With r2SCAN meta-GGA, we obtain for Cu2RhO2F (Cmcm) a formation energy per atom of -0.81 eV/atom.

With r²SCAN+rVV10, we obtain for YBiIrO5 (P21/c) a V/N of 13.1 A^3/atom.

With r²SCAN+rVV10, we obtain for Rb$_2$CrS$_2$ (#71) a bulk modulus of 34 GPa.

With r²SCAN+rVV10, we obtain for AuSbSe$_2$ (#15) a formation energy per atom of -0.19 eV/atom.

With r2SCAN meta-GGA, we obtain for Ba2Fe3IrAs4 (Ibam) a magnetization M of 0.00 Bohr magnetons per atom.

Calculations on BaCdSnTe$_4$ (#40) with r²SCAN+rVV10 yield a formation energy per atom of -0.84 eV/atom.

With r²SCAN+rVV10, we obtain for GeS$_3$ (#12) a formation energy per atom of -0.27 eV/atom.

Calculations on Ti4MnAl3 (P4/mmm) (no spin) with r2SCAN meta-GGA yield a formation energy per atom of -0.30 eV/atom.

With r²SCAN+U+rVV10, we obtain for FeWO$_4$Cl (#129) a formation energy per atom of -1.81 eV/atom.

With r2SCAN meta-GGA, we obtain for Zr$_3$Nb$_2$Ge$_3$ (#193) a formation energy per atom of -0.80 eV/atom.

With r²SCAN+U+rVV10, we obtain for Sn3VO5 (P21/c) a calculated density of 6.25 g/cm³, an energy above the convex hull of competing phases of 38 meV per atom and a Fermi-level density of states of 0.06 per eV per atom.

With r²SCAN+rVV10, we obtain for BeSn2N2 (P1) a magnetization M of 0.00 Bohr magnetons per atom.

With r²SCAN+U, we obtain for CuTi$_2$(PO$_4$)$_3$ (#9) a formation energy per atom of -2.62 eV/atom.

Calculations on HfZn$_3$ (#63) with r2SCAN meta-GGA yield a calculated density of 9.93 g/cm³, an energy above the convex hull of competing phases of 11 meV per atom and a Fermi-level density of states of 0.30 per eV per atom.

With r²SCAN+U, we obtain for Mn$_2$TiWO$_6$ (#14) a shear modulus of 82 GPa and a Young modulus of 216 GPa.

Calculations on Li2SrCr2Se5 (P1) with r2SCAN meta-GGA yield a formation energy per atom of -1.33 eV/atom.

With AFQMC on cohesion (against r²SCAN), we obtain for monoclinic GaAlO$_3$ (#12) a cohesive energy correction ΔE$_{coh}$ from AFQMC of 0.00 eV/atom.

With r2SCAN meta-GGA, we obtain for Ba2AgSbO5 (Cmmm) a theoretical bandgap energy of 0.73 eV.

With r²SCAN+U, we obtain for MgNiBO$_4$ (#62) a calculated density of 4.21 g/cm³ and an energy above the convex hull of competing phases of -9 meV per atom.

Calculations on Sc$_9$C$_2$S$_8$ (#2) with r2SCAN meta-GGA yield a formation energy per atom of -1.95 eV/atom.

With r2SCAN meta-GGA, we obtain for GaRuO$_4$ (#65) a bulk modulus of 198 GPa.

Calculations on FeNb$_4$Te$_4$ (#72) (double counting: fixed, bands: pbesol, kelvin: 600) with PBEsol+DMFT at 600 K with a fixed double counting yield a DMFT magnetic-ion character of the band-edge states (lesser of the two edge values, 0 if there is no gap or a broad band defines it) of 0.00 %.

Calculations on a (311)-oriented surface of Ba$_2$BiGaO$_6$ (#225) with r2SCAN meta-GGA yield a workfunction of 4.17 eV.

With r²SCAN+rVV10, we obtain for Cu$_3$AgPO$_2$ (#38) a magnetization M of 0.00 Bohr magnetons per atom.